DFT results

PBEsol predicts that a Sr-on-La substitution in orthorhombic Pt3RhLa2Si4 (space group C222, #21) (1 of 6 replaced) has a substitution energy of 1.01 eV.